Simulation summary

1. rhombohedral GaPBr (R3̄m, rhombohedral): r2SCAN+rVV10 formation energy -0.61 eV/atom
2. rhombohedral Ni₃Fe₂Sb(PO₄)₆ (R3, rhombohedral): r2SCAN+U formation energy -1.99 eV/atom
3. orthorhombic Zr₂TaC₃ (Pnma, orthorhombic): r2SCAN formation energy -0.92 eV/atom
4. triclinic C₁₅H₁₃ClN₄O₄ (P1̄, triclinic): r2SCAN+rVV10 formation energy -0.04 eV/atom